With HSE06+D3, we obtain for Al3In3Se2Te4 [Cm] (biaxial ε∥ = +1%, (001) plane) a longest Al–neighbour distance in the first coordination sphere of 2.725 Å and an out-of-plane strain normal to (001) of -0.366 %.

Calculations on BaSBr [C2/m] with DFT-HSE06 yield a mean atomic volume of 35.3 Å³/atom.

With DFT-PBEsol, we obtain for IrCo4Ti [F-43m] a bulk modulus B of 245 GPa.

With DFT-r2SCAN, we obtain for WV4C4O [R-3m] a bulk modulus B of 302 GPa.

Calculations on K5CsSb2 [P3m1] with DFT-PBEsol yield a Voigt–Reuss–Hill shear modulus of 5.99 GPa, an isotropic Young's modulus in the Voigt–Reuss–Hill (VRH) scheme of 15.46 GPa, a stiffness matrix element C11 of 22.57 GPa, a stiffness matrix element C12 of 10.94 GPa and a stiffness matrix element C13 of 4.78 GPa.

Calculations on RuCr3Mo2Mn2 [Pmmm] with MACE-MPA-0 (machine-learned potential) yield a formation enthalpy of 0.10 eV per atom.

With SevenNet-l3i5 (machine-learned potential), we obtain for TiV2HfN2 [Pm] (remark: doubtful: it relaxed to a cell whose proportions differ from the given one's by over 8%) a Voigt–Reuss–Hill shear modulus of 82.45 GPa, an isotropic Young's modulus in the Voigt–Reuss–Hill (VRH) scheme of 220.1 GPa, a Poisson's ratio (Hill) of 0.335, an aggregate compressional wave velocity VP of 6.384 km s⁻¹, an isotropic aggregate VS of 3.182 km s⁻¹ and a θD from elastic constants of 462.9 K.

Calculations on Pb2Te2Se [Cmcm] with SevenNet-l3i5 (machine-learned potential) yield a lowest optical-branch frequency at the BZ center (negative for an imaginary mode) of -73.49 1/cm.

Calculations on CH7P7O4 [Pc] (biaxial ε∥ = +2%, (100) plane) with PET-OMat-S+D3(BJ) (machine-learned potential) yield a strain energy per atom of 0.957 meV atom⁻¹ and a ⟨σ∥⟩ (tension positive) of 0.460 GPa.

With DFT-PBEsol, we obtain for PbPtBa [P213] (keeping the BaPtGe lattice) (remark: doubtful: the average over energy may be far from the value at the Fermi level itself, and can even change the other way) a N(E) within ~0.4 eV of EF of 0.373 states/eV per atom.

With DFT-PBEsol, we obtain for ZnCu2Ba2O2S2 [I4/mmm] (remark: doubtful) an orientationally averaged effective hole mass (harmonic average) of 0.596 m0.

Calculations on CoPdNi4 [C2/m] (+1.5% uniaxial strain along [100]) with PET-OMat-S (machine-learned potential) yield a mean atomic volume of 11.7 Å³/atom.